Simulation summary

CaRhF6 [R-3]
functional: r2SCAN
lowest optical-branch frequency at the BZ center (negative for an imaginary mode): 106.3 cm⁻¹

Cu<sub>2</sub>CdSiS<sub>2</sub>Te<sub>2</sub> [C2], ε_[001] = -2%, uniaxial
functional: PET-OMat-S (machine-learned potential)
lowest optical-branch frequency at the BZ center (negative for an imaginary mode): 48.38 cm⁻¹

strontium indium oxide [C2]
functional: r2SCAN
lowest optical-branch frequency at the BZ center (negative for an imaginary mode): 89.54 cm⁻¹
one-third of the trace of the high-frequency dielectric tensor: 4.034
mean long-wavelength refractive index: 2.008

GeBiTe<sub>2</sub>Se [C2], -1% biaxial strain parallel to (001)
functional: PET-OMat-S+D3(BJ) (machine-learned potential)
lowest optical-branch frequency at the BZ center (negative for an imaginary mode): 20.38 cm⁻¹

ordered Sn<sub>0.25</sub>Si<sub>0.75</sub> [Cm], +1.5% biaxial strain parallel to (001)
functional: GFN1-xTB (tight binding)
lowest optical-branch frequency at the BZ center (negative for an imaginary mode): 41.95 cm⁻¹

Tl<sub>3</sub>OI [Pm-3m]
functional: r2SCAN
remark: doubtful
lowest optical-branch frequency at the BZ center (negative for an imaginary mode): -333.9 cm⁻¹

Hf<sub>2</sub>Zr<sub>2</sub>As [P-3m1]
functional: r2SCAN
lowest optical-branch frequency at the BZ center (negative for an imaginary mode): 64.96 cm⁻¹

zincblende gallium mononitride [F-43m], +2.4% biaxial strain parallel to (110)
functional: PBEsol
lowest optical-branch frequency at the BZ center (negative for an imaginary mode): 489.5 cm⁻¹
one-third of the trace of the high-frequency dielectric tensor: 6.236
mean long-wavelength refractive index: 2.497
experiment: unstrained GaN (zinc blende, F-43m): electronic permittivity = 5.35 (single crystal, 300 K); unstrained GaN (zincblende, F-43m): refractive index = 2.5 (at 413 nm)

Cs<sub>2</sub>K<sub>2</sub>ZnSb<sub>2</sub> [R-3m]
functional: LDA
lowest optical-branch frequency at the BZ center (negative for an imaginary mode): 24.54 cm⁻¹

LuInSe<sub>2</sub> [R3m]
functional: PBEsol
lowest optical-branch frequency at the BZ center (negative for an imaginary mode): 45.67 cm⁻¹

GaB<sub>3</sub>As<sub>3</sub>Bi [P3m1]
functional: PET-OMAD-S (machine-learned potential)
lowest optical-branch frequency at the BZ center (negative for an imaginary mode): 50.89 cm⁻¹

NaGeAs [R3m]
functional: SevenNet-l3i5+D3(BJ) (machine-learned potential)
lowest optical-branch frequency at the BZ center (negative for an imaginary mode): 97.95 cm⁻¹